{"compound": "Si DB (Si_3 back-bonded) near SiO2/Si0.75Ge0.25(001), with Si0.75Ge0.25 strained to Si", "system": "0.8 Å into the Si0.75Ge0.25 from interface 2, total charge 0, reaction: Si• + HF → Si-F + H", "method": "HSE06", "remark": "one path at one site in one model; not checked against measurements", "reaction energy from separated reactants to separated products [eV]": 0.45}
{"compound": "a Si dangling bond (backed by one Ge, one O and one Si) near the interface of HfO2/SiO2 on Si0.5Ge0.5(001) strained to Si", "system": "0.7 Å into the Si0.5Ge0.5 from interface 1, the upper (001) face of Si0.5Ge0.5 against SiO2, total charge 0, reaction: Si• + H2 → Si-H + H", "method": "HISS", "remark": "one path at one site in one model; the same calculation in HSE06 missed its lab check", "reaction energy from separated reactants to separated products [eV]": 0.92}
{"compound": "Si DB backed by three Si atoms near the Si(001)/Al2O3 interface", "system": "0.5 Å into the Si from interface 2, the lower (001) face of Si against Al2O3, total charge 0, reaction: Si• + HCl → Si-Cl + H", "method": "LC-ωPBE", "remark": "one path at one site in one model; an end point may not be fully relaxed; not checked against measurements", "reaction energy from separated reactants to separated products [eV]": 0.36}
{"compound": "a Ga dangling bond (backed by two As and one O) near the interface of Al2O3 on Ga-terminated GaAs(001)", "system": "0.5 Å into the GaAs from interface 2, the lower cation-terminated (001) face of GaAs against Al2O3, total charge 0, reaction: Ga• + H2 → Ga-H + H", "method": "HSE06", "remark": "one path at one site in one model; not checked against measurements", "reaction energy from separated reactants to separated products [eV]": 1.31}
{"compound": "Ge dangling bond (O_3≡Ge•) near the nitrided GeO2/Ge(001) interface", "system": "5.1 Å into the amorphous GeO2 from interface 1, total charge 0, reaction: Ge• + HCl → Ge-Cl + H", "method": "HSE06", "remark": "one path at one site in one model; not checked against measurements", "reaction energy from separated reactants to separated products [eV]": 0.88}
{"compound": "silicon dangling bond with two N neighbors and one O neighbor, near the interface between Si(001) and Si4O5N2", "system": "1.9 Å into the amorphous Si4O5N2 from interface 1, total charge 0, reaction: Si• + HF → Si-F + H", "method": "RPBE", "remark": "one path at one site in one model; the bonds that change differ from those named; may include a change elsewhere in the stack; not checked against measurements", "reaction energy from separated reactants to separated products [eV]": -0.32}
{"compound": "a Si dangling bond (backed by two Si and one O) near the interface of HfO2/SiO2 on Si(001) (model 2)", "system": "0.5 Å into the Si from interface 4, the lower (001) face of Si against SiO2, total charge 0, reaction: Si• + H2 → Si-H + H", "method": "HSE06", "remark": "one path at one site in one model; this method missed its lab check", "reaction energy from separated reactants to separated products [eV]": 0.89}
{"compound": "Ga dangling bond (back-bonds to two As and one O) near Al2O3 on In0.5Ga0.5As(001) with a cation-terminated surface", "system": "0.5 Å into the In0.5Ga0.5As from interface 2, the lower cation-terminated (001) face of In0.5Ga0.5As against Al2O3, total charge 0, reaction: Ga• + HCl → Ga-Cl + H", "method": "LC-ωPBE", "remark": "one path at one site in one model; the dangling bond's spin starts on another atom; not checked against measurements", "reaction energy from separated reactants to separated products [eV]": 0.26}